First-principles data

r2SCAN ΔSCF on r2SCAN+rVV10 geometries gives a surface Ti atom (bonded to H and 5 N; 0.1 Å above the adsorbate-free surface's top heavy atom) beside reacted tBuCOOH (split into C5H9O2 (on Ti) and H (on Ti)) on clean (100) surface of TiN (θ = 0.86 nm⁻²) (remark: its lab check passed, but had no case like this; its calibration, in a metal, may not carry over; other products may be lower) a core-level Ti 2p3/2 binding energy (from the Fermi level, calibrated to one measured line) of 455.02 eV.